Calculated properties

Q: What does DFT-LDA give for WPCl (space group #187)?
A: The formation energy from the elements is -0.2 eV per atom.